Computed values

With transition-state theory on ωB97M-V//r2SCAN+rVV10, we obtain for HfI4 adsorbed on a full inhibitor layer of butanethiol (bound by BuSH + OH* → C4H9S* + H2O; 3.3 per nm²), less one molecule per cell, on amorphous HfO2 surface bearing 6.7 OH groups per nm² (supercell area of 1.19 nm²) (remark: not checked against measurements; one patch of a glass that a learned potential made; with estimated vibrations) an Arrhenius parameter E_a of molecular desorption at 250 °C of 1.89 eV, a log10(k_des/s⁻¹) for molecular desorption at 150 °C of -3.7, a log10(k_des/s⁻¹) for molecular desorption at 250 °C of 0.7 and a log10(k_des/s⁻¹) for molecular desorption at 350 °C of 3.6. Calculations on the initial uptake of MoO2Cl2 after the inhibitor 3-hexyne (100 Pa; a full layer wherever it stays) on bare C54-TiSi2(001) substrate against an amorphous HfO2 substrate with 6.7 × 10¹⁴ OH/cm² (precursor pressure of 10 Pa) with transition-state theory on optB88-vdW//r2SCAN+rVV10 (no better than guessing on published processes) (remark: r2SCAN+rVV10 missed its lab check on sticking probabilities; first steps on ideal surfaces, not a film's selectivity; one patch of a glass that a learned potential made; the limits are for a further step that takes 1 s or no time; the slab has a lower form; this approach missed its lab check on selectivity; uptake on TiSi2(001) may be too high) yield a lower limit of the base-10 logarithm of the rate of uptake on TiSi2(001) relative to that on HfO2 at 550 °C of -5.8 and an upper estimate of the log10 relative uptake rate, TiSi2 (001) versus HfO2, at 550 °C of 0.1. With harmonic transition-state theory on RPBE//rev-vdW-DF2, we obtain for the surface reaction SiFI* → SiF* + I* on the Si-terminated MnP-type RhSi(011) surface (axes b < a < c) a log10 of the forward rate coefficient in s⁻¹ at 200 °C of 9.4, a log10 of the forward rate coefficient in s⁻¹ at 300 °C of 10.0, a log10 of the forward rate coefficient in s⁻¹ at 400 °C of 10.4 and a common logarithm of the rate constant of the back reaction in s⁻¹ per site, at 300 °C and unit coverages of 10.4. Calculations on Nb4V2Si5 in Ibam (r2SCAN structure, axes c < a < b) with HSE06 hybrid DFT yield a ρ₀λ product along a (constant mean free path approximation) of 18.2 ×10⁻¹⁶ Ω m², a resistivity–mean free path product for transport along b, constant-λ approximation of 32.1 ×10⁻¹⁶ Ω m², a (ρ₀λ)_c, constant mean free path of 15.5 ×10⁻¹⁶ Ω m² and a ρλ product (constant mean free path, from the direction-averaged conductivity) of 19.9 ×10⁻¹⁶ Ω m². Calculations on CCH2CHC on O-precovered Ir(211) (3.7 O/nm²) (A = 1.09 nm²) with optB88-vdW//rev-vdW-DF2 (remark: the same calculation in rev-vdW-DF2 missed its lab check on clean surfaces) yield an energy of formation from CH4(g) and H2(g) of 4.11 eV and a shift in adsorption energy vs. the clean surface (positive if weaker) of 0.75 eV. Calculations on CCHCC* decomposition to CHC* + C2* on an Si-terminated PtSi(011) slab with axes labelled so that b < a < c with harmonic transition-state theory on r2SCAN+rVV10//rev-vdW-DF2 (remark: the same calculation in rev-vdW-DF2 missed its lab check on barriers) yield a log10 of the forward rate coefficient in s⁻¹ at 200 °C of -8.6, a log10 of the forward rate coefficient in s⁻¹ at 300 °C of -4.7, a log10 of the forward rate coefficient in s⁻¹ at 400 °C of -2.0 and a common logarithm of the rate constant of the back reaction in s⁻¹ per site, at 300 °C and unit coverages of 5.2. With vdW-DF2, we obtain for atomic H adsorbed on TiN(111), with a full layer of O in the places of the next N, and H on one O in three (adsorbate density 1.08 nm^-2) (remark: not checked against measurements; an idealized termination; at best metastable, as a reacted form is lower in r2SCAN+rVV10) a binding energy to the surface (negative if bound) of -1.79 eV and an E(adsorbate/surface) − E(surface) − ½E(H2) of 0.66 eV. With r2SCAN meta-GGA, we obtain for W dissolved in hexagonal titanium in #194 (remark: this method missed its lab check on differences between solutes; this route is in doubt) an equilibrium activation energy for diffusion by the vacancy mechanism, relative to its most stable site of 2.81 eV. With r2SCAN meta-GGA, we obtain for an O atom (bonded to 3 In and 1 Zn; 3.87 Å from the defect) at interstitial H (charge -1; as H on metal; nearest metals In at 1.9 Å, In at 2.0 Å, Ga at 2.8 Å, Ga at 3.0 Å and In at 3.5 Å) in amorphous mixed oxide of indium, gallium and zinc in the atomic proportions 3:2:1 (remark: not checked against measurements; a learned potential made the glass; the structure isn't a minimum in HSE06; usually not the lowest form at this charge; without the cell's charged background, about 0.2 eV higher per unit of positive charge; with the core hole its sign may differ) an O 1s XPS binding energy shift (initial-state approximation) referenced to the mean of all O sites in the defect-free film of 0.21 eV and an O 1s binding energy shift without final-state effects, relative to the same atom in the absence of the defect of -0.24 eV. With rev-vdW-DF2, we obtain for an ordered monolayer of the thiol C12H26S (R-SH → RS* + H*, R = dodecyl, H* on a surface anion) on bare α-Al2O3(0001) (5.11 molecules per nm², 1 per cell) (remark: this kind of calculation missed its lab check; such changes were mostly too negative) a work function shift ΔΦ on coating (vacuum-level step, excluding band bending) of 0.63 eV. With r2SCAN on HSE06 geometries, we obtain for interstitial P in zinc-blende InP in F-43m (charge 0, spin 1/2, about Cs symmetry, nucleus: P with 4 In at 2.55 to 2.58 Å, 3.4 Å from the atom with the most spin, mean of 2 alike) (remark: the isotropic part lacks core polarization) an isotropic hfcc a(³¹P) of 86.1 MHz and a ³¹P anisotropic hyperfine coupling constant b (A∥ = a + 2b) of 7.00 MHz. Calculations on an O atom (bonded to 3 In and 1 Zn; 3.98 Å from the defect) at interstitial H (charge +1; as a hydroxyl; nearest metals In at 2.6 Å, In at 2.7 Å, Ga at 3.0 Å, Ga at 3.0 Å and Zn at 3.4 Å) in amorphous InGaZnO4 with LAK on r2SCAN geometries (remark: such values missed their lab check; a learned potential made the glass) yield a C_Q(¹⁷O) of -2.16 MHz. With r2SCAN + transition-state theory with a kT/h prefactor, we obtain for a regular Al-O bond near the interface of amorphous Al2O3 on amorphous InGa3Zn2O8 (1.9 Å into the amorphous Al2O3 from interface 1, total charge 0, reaction: Al-O + H2 → Al-H + H-O) (remark: one path at one site in one model; the bonds that change differ from those named; not checked against measurements) a decadic logarithm of the forward rate constant in 1/s, corrected for zero-point energy, at 125 °C of 2.8 and a decadic logarithm of the forward rate constant in 1/s, corrected for zero-point energy, at 400 °C of 7.1. Calculations on the reaction H* + H* → H2(g) (recombinative desorption) at the two atoms of one dimer (Si-H and Si-H) on H-covered Si0.75Ge0.25(001) 2×1 surface, epitaxially strained by −1.0% to match Si (surface supercell of 2.36 nm²) with ωB97M-V//r2SCAN+rVV10 (remark: not checked against measurements; one random arrangement of the alloy) yield an energy of reaction to the separated products of 2.34 eV, a reaction energy with products still adsorbed of 2.27 eV and a desorption energy of the gaseous product of 0.08 eV. With r2SCAN-D4//PBE0-D3(BJ), we obtain for the gas-phase reaction GaCp3 + H2O → GaCp2(OH) + CpH (remark: not checked against measurements) a ΔH_298K for the reaction of -12.3 kJ/mol. Calculations on interstitial H next to interstitial H in 4H-SiC in P63mc (4H polytype, charge -1, spin 1/2, about C1 symmetry, nucleus: Si with 4 C at 1.89 to 1.90 Å and 1 H at 1.90 Å, 1.9 Å from the atom with the most spin) with r2SCAN on HSE06 geometries (remark: this charge is never the stable one) yield a Voronoi atomic spin population ρ of 0.016 electrons.